| Formula | System | Method | Restoring force on the TiH group at t = 125.8 fs [eV/Å] |
|---|---|---|---|
| initially clean TiN(100) with 2.8 H atoms added per nm² | recoil ejection of TiH from the surface, T = 0 K, supercell area 0.71 nm², one trajectory following a 8.873 eV outward normal recoil of the whole TiH species, with its Ti atom 1.74 Å deeper than the topmost atom and 5 Ti–N bonds to the surface | r2SCAN molecular dynamics | 0.36 |